Simulation summary

According to HSE06 hybrid DFT, La on Hf's site next to Nb on Hf's site in monoclinic HfO2 [P21/c] (charge -1, spin 1/2, about C1 symmetry, nucleus: Nb with 7 O at 1.97 to 2.27 Å, part of the defect and with the most spin) (remark: not checked against measurements) has a ⁹³Nb quadrupolar coupling constant (CQ) of -115 MHz and an asymmetry of the EFG tensor of 0.70.